Computed values

| compound | symmetry | theory | result | experimental value |
|---|---|---|---|---|
| Mn2O3(OH) | #46 | r2SCAN+U | density 4.05 g cm⁻³; E_hull (compound itself excluded from the hull) 80 meV/atom | - |
| nickel cobalt manganese fluoride NiCoMnF6 | #163 | r2SCAN+U | maximum atomic magnetic moment μ_max 4.26 μ_B; magnetisation μ_0M 0.67 T; FM stabilisation energy against the most favourable competing order -27 meV per magnetic atom | - |
| KBiFe2O5 | Cmc21 | HSE06+D3 | calculated smallest valence-to-conduction band separation at the same k-point 4.21 eV; density 5.61 g cm⁻³ | KBiFe2O5 (orthorhombic, brownmillerite family, Pna21): band gap 1.59 eV (direct) |
| radium lead oxide Ra2PbO4 | #12 | r²SCAN | density 8.20 g cm⁻³; E_hull (compound itself excluded from the hull) 90 meV/atom; atomisation energy per atom 4.48 eV/atom | - |
| Rb2KSc(BO3)2 | P-3m1 | HSE06 | calculated smallest valence-to-conduction band separation at the same k-point 4.94 eV | - |
| intermetallic Ba9Pd | #71 | r²SCAN | density 3.75 g cm⁻³; atomisation energy per atom 2.31 eV/atom; electronic DOS g(E_F) 0.88 per eV per atom | - |
| FeAl3O6 | Pna21 | r2SCAN+U | V/N 9.4 Å3/atom | - |
| europium beryllium silicide EuBeSi | #109 | r²SCAN | maximum atomic magnetic moment μ_max 6.71 μ_B; magnetisation μ_0M 1.44 T; Fermi-level spin polarization magnitude 61 %; FM stabilisation energy against the most favourable competing order 49 meV per magnetic atom | - |
| intermetallic MgZr2Ni2 | #127 | r²SCAN | ΔE_f -0.37 eV/atom | - |
| rubidium sodium sulfide RbNaS | #129 | r2SCAN+rVV10 | ΔE_f -1.30 eV/atom | - |
| Sc2OCl | #164 | r2SCAN+rVV10 | isolated-layer ionization energy IE (work function if metallic) 3.93 eV; vacuum potential step across an isolated monolayer 0.00 eV; calculated band gap shift of the free-standing single layer relative to the bulk 0.00 eV; net magnetic moment per unit area of a freestanding monolayer 0 μB per nm²; E_exf 17.2 meV/Å^2 | - |
| GeB4O8 | #15 | r2SCAN+rVV10 | V/N 10.5 Å3/atom | - |